rSCAN predicts that Si2GeO6 [C2, No. 5] (remark: doubtful) has a hole mass (harmonic mean over directions) of 3.322 m_e.
rev-vdW-DF2 gives ordered SnPI0.75Br0.25 [Cm, No. 8] a hole mass (harmonic mean over directions) of 0.616 m_e.
DFT (PBE) gives a sheet of WMoO6 [Pmn21] (1 layer) a hole mass (harmonic mean over directions) of 1.191 m_e.
PBE+U gives Zn2TeSe [Cm] a hole mass (harmonic mean over directions) of 0.253 m_e.
DFT-LDA predicts that B2CSe [R3m, No. 160] has a hole mass (harmonic mean over directions) of 0.367 m_e.
DFT (PBE) predicts that ordered GeS0.5Se0.25Te0.25 [Cm, No. 8] (remark: doubtful: the gap is so narrow that the bands may be inverted) has a hole mass (harmonic mean over directions) of 0.069 m_e.
SCAN gives a 2D sheet of ordered Sn0.5Ge0.5Se [Pmc2_1, No. 26] (N = 2 layers) a hole mass (harmonic mean over directions) of 0.246 m_e.
DFT (PBEsol) predicts that ordered In0.2Al0.5Ga0.3Sb [Pm, No. 6] (remark: doubtful: the gap is so narrow that the bands may be inverted) has a hole mass (harmonic mean over directions) of 0.090 m_e.
PW91 predicts that a sheet of BN [P-6m2] (2 layers) has a hole mass (harmonic mean over directions) of 1.256 m_e.
DFT (PBE) predicts that BiSbBr6 [C2, No. 5] has a hole mass (harmonic mean over directions) of 2.067 m_e.
SCAN gives magnesium germanium nitride [P3m1, No. 156] (remark: doubtful) a hole mass (harmonic mean over directions) of 0.546 m_e.
DFT (PBEsol) gives Sc4AlGaN6 [Cm] a hole mass (harmonic mean over directions) of 0.478 m_e and an energy of mixing from Sc5GaN6 and Al5GaN6 in the C2/m structure of 41.40 meV/atom.